Computed values

Compound & Case & Method & Remark & Nuclear quadrupole coupling constant C_Q of ⁶⁷Zn [MHz] \\
\hline
amorphous InGaZnO4 with a low mass density of 4.75 g cm⁻³ & Zn atom (bonded to 4 O; 2.53 Å from the defect) at interstitial H (charge -1; as a hydroxyl; nearest metals Ga at 2.4 Å, Ga at 2.5 Å, Zn at 2.5 Å, Zn at 3.2 Å and In at 3.4 Å) & LAK on r²SCAN geometries & such values missed their lab check; a learned potential made the glass; metals trap two of the electrons, and in HSE06 such forms are almost never as stable as charge +1; includes a lasting rearrangement of the glass & 23.8 \\